Crystal, Space group, System, Theory, Remark, Result
Si2GeN4, P21/m, "neutral Si-on-Ge antisite, 42-atom cell", LDA, -, computed largest eigenvalue gap in the neighborhood of the Fermi level 3.728 eV; computed energy separation between the highest filled and lowest empty states 3.728 eV
AuAg9InSn, P4mm, "neutral Ag vacancy (next to 8 Ag and 4 Au), 24-atom cell", GGA-PBEsol, -, "near-Fermi-level density of states (DOS, window half-width ≈ 0.4 eV) 0.303 states/eV per atom"
monoclinic zirconium(IV) oxide, No. 14, "substitutional La on the Zr site, 1 in 8", GGA-PBE, -, total spin magnetic moment of the cell 1 μB; maximum local spin moment 0.162 μB
3R-moly disulfide, -, "two-dimensional crystal, 1 layer", LDA, -, harmonic mean of the directional hole effective masses 0.357 mₑ
rock-salt cadmium monoxide, -, "(001) slab, 12.0 Å film", GGA-PBE, -, average nearest-neighbor distance ⟨dNN⟩ 2.381 Å; separation of the film's two opposite outermost atomic planes 9.556 Å; minimum distance between any two atoms 2.373 Å
ordered KTa0.5Nb0.5O3, No. 6, "neutral O vacancy (site 3 of 5), 30-atom cell", GGA-PBEsol, "doubtful: the moment doesn't fit the electron count, so bands are partly filled on this k-mesh", total spin magnetic moment of the cell 0.653 μB; maximum local spin moment 0.192 μB
HfSiTa, No. 69, -, vdW-DF-C09, -, "near-Fermi-level density of states (DOS, window half-width ≈ 0.4 eV) 0.529 states/eV per atom"
Mg6ZnO7, C2/m, "neutral Mg vacancy (site 3 of 3), 42-atom cell", r²SCAN, -, total spin magnetic moment of the cell 2 μB; maximum local spin moment 0.296 μB
vanadium trifluoride, No. 167, -, HSE, -, computed band-gap energy 2.62 eV
HfS3SeSn, -, two-dimensional crystal, GGA-PBE, -, work function 6.52 eV
Mg2ZnO3, P-3m1, "neutral O vacancy (site 3 of 4), 48-atom cell", PBE+D3, -, computed largest eigenvalue gap in the neighborhood of the Fermi level 1.120 eV; computed energy separation between the highest filled and lowest empty states 0.583 eV
Ge6Ti9W, No. 38, "substitutional Si on the Ge site (site 2 of 4), 1 in 12", GGA-PBE, -, a-axis length 5.177 Å; b 12.91 Å; c 7.658 Å; average of the 11 shortest interatomic distances from the doping site 2.719 Å; atomic volume change ΔΩ/Ω0 -0.369 %